compound  functional  remark  standard deviation over samples of the transition level (+1/-1, between each charge's most stable site, counting only the hydride at -1) [eV]
H interstitial in amorphous In-Sn-Zn-O (In:Sn:Zn = 1:1:1)  HISS  a learned potential made the glass; not checked against measurements  0.13